formula, symmetry, system, theory, result
Mn3SbTe3, P6_3/m, "(0001)-oriented surface, Mn3SbTe3 termination above Mn3SbTe3", r2SCAN+rVV10, specific surface energy 0.5 J/m^2
ordered Ba2SiTe2.5Se1.5, P1, "(001)-oriented surface, Ba termination above Te, from the bulk band edges", HSE06, ionization energy 4.2 eV